* C40H60N2O6 in P-1: PET-OMAD-S+D3(BJ) (machine-learned potential) (remark: doubtful: the cell isn't fully relaxed; without LO-TO splitting) highest Γ-point phonon frequency 3134 cm^-1
* Ca2NiO3F in P4/nmm: HSE06 (remark: without LO-TO splitting) highest Γ-point phonon frequency 640 cm^-1